monoclinic HfO2(010) between Mo(110) electrodes, mean line of the regular O atoms 3 to 5.5 Å from the metal in the monoclinic HfO2(010) in a stack
functional: PBEsol ΔSCF on r2SCAN geometries
remark: one small model of the interface; the oxide's binding energies are probably too high
core-level O 1s binding energy (from the Fermi level, calibrated to one measured line): 531.22 eV

gas-phase dissociative electron attachment e⁻ + InMe(NEtMe) → InMe⁻ + NEtMe
functional: ωB97M-V//ωB97X-D3(BJ)
remark: not checked against measurements
thermochemical threshold energy at 0 K: 0.92 eV

uncovered (0001) face of ruthenium, Cl atom (in CH3AlCl; bonded to Al, and to Ru of the surface) of reacted AlMeCl2 (split into CH3AlCl (on Ru) and Cl (on Ru)), adsorbate coverage of 0.99 per nm²
functional: RPBE ΔSCF on r2SCAN+rVV10 geometries
remark: its lab check passed, but had no case like this; other products may be lower
core-level Cl 2p3/2 binding energy (from the Fermi level, calibrated to one measured line): 198.54 eV

S substituting for Si at the coincidence interface of tetragonal MoSi2(110) with Ru(0001), one solute atom per 1.24 nm², with Ru strained 1.6% and 1.3% to fit a 7:19 surface-cell match at 4.2° rotation
functional: r2SCAN
remark: not checked against measurements; an idealized interface, with no sites tried inside the Ru; the conductor would break within itself first
free-surface segregation energy from a substitutional site in bulk MoSi2 (negative if bound) (solute on the MoSi2 fracture surface): -2.79 eV

H-covered GaP(001)-2×2, reaction CH3(g) + H* → CH4(g) (abstraction by a radical) at a surface P atom, one hydrogen bonded to each dimer, in-plane cell area 1.18 nm²
functional: HSE06-D3(BJ)//r2SCAN+rVV10
remark: not checked against measurements
adsorption energy before reaction (negative if bound): -0.16 eV
reaction energy (from the separated reactants to the separated products): -1.28 eV
reaction energy (from the separated reactants to the adsorbed products, before desorption): -1.48 eV
desorption energy of the gaseous product: 0.20 eV

extra H atom at an interstitial site in an Mo(110)/a-Al₂O₃/Mo(110) sandwich, at a depth of 2.7 Å into the electrode from interface 1, 8.9×10¹³ cm⁻²
functional: PBEsol
remark: one site in one model; not checked against measurements
formation energy at the electrode's Fermi level (against H2 molecules): 0.26 eV

(111) surface of iridium with 25% of its fcc hollows occupied by oxygen in a 2×2 superstructure, surface Ir atom (bonded to H and 9 Ir, and to C of the adsorbate; 1.1 Å below the adsorbate-free surface's top heavy atom) beside reacted Ta(NMe2)5 (split into C10H28N5Ta (on Ir and O) and 2 × H (on Ir)), adsorbate coverage of 0.98 per nm²
functional: r2SCAN ΔSCF on r2SCAN+rVV10 geometries
remark: its lab check passed, but had no case like this; other products may be lower
core-level Ir 4f7/2 binding energy (from the Fermi level, calibrated to one measured line): 60.25 eV
core-level Ir 4f7/2 binding-energy shift (relative to the substrate's own line): -0.56 eV
initial-state part of the Ir 4f7/2 shift (relative to the substrate's own line): -0.69 eV
final-state (screening) part of the Ir 4f7/2 shift (relative to the substrate's own line): 0.13 eV

reaction SiH* → H* + Si* on Mo/Si-terminated tetragonal MoSi2(110)
functional: rev-vdW-DF2
remark: not checked against measurements
reaction energy (each species adsorbed separately): -0.04 eV